We ran PBEsol on alpha-CTa2 (space group P-3m1) and found that its DOS near EF (about ±0.2 eV) is 0.239 states/eV per atom and its average band velocity magnitude at EF is 4.427 10⁵ m/s.